DFT results

formula, system, theory, remark, result
SnO2 (P42/mnm) with Br on 1.04% of the O sites (5.7×10²⁰ cm⁻³), "periodic array of neutral dopants, at the undoped r2SCAN lattice, site symmetry mm2, no spin-orbit coupling", LAK on r²SCAN geometries, "not checked against measurements; another form is close in energy, and other methods may prefer it", rigid-band Fermi level above the CBM of the pristine host at the same electron density 0.861 eV; rigid-band DOS at E_F of the host at the same n-type carrier concentration 1.2e+21 per eV per cm³
the gas-phase protolysis Ta(CH3O)5 + HCl → Ta(CH3O)4Cl + CH3OH, -, r²SCAN-D4//ωB97X-D3(BJ), the same calculation in ωB97M-V missed its lab check on transition metals' reaction enthalpies, ΔH_rxn at 298 K -31.1 kJ mol⁻¹
hydrolytic Ta–N bond cleavage with H₃O⁺ in acidic aqueous solution (oxidised tantalum nitride surface modelled as a TaO(OH)₂-NHTaO(OH)₂ cluster), "3 additional explicit water molecules, 1 M etchant, hydrolysis", PBE0-D3(BJ)/SMD//B3LYP-D4, "this method missed its lab check; the metal has fewer neighbors than in many solids, so may react far more easily than its film; the metal may hold too few waters; ωB97M-V's barriers on metals are below measured ones; forms with a further bridge, which can be much lower, were left out", "free energy of activation ΔG_act (25 °C, max. rise from reactants or any prior minimum) 45.1 kJ mol⁻¹; base-10 logarithm of the per-bond Eyring rate in s⁻¹ at 25 °C and an etchant concentration of 1 mol L⁻¹ 4.9"
cubic gallium phosphide, "substitutional Zr on the Ga site, most stable geometry for each charge state", HSE06, not checked against measurements, "(+/0) thermodynamic transition level above the valence band edge 1.30 eV; pressure coefficient of ε(+1/0) − E_V -5 meV/GPa; d(E_C − E_T)/dp, +1/0 level -15 meV/GPa"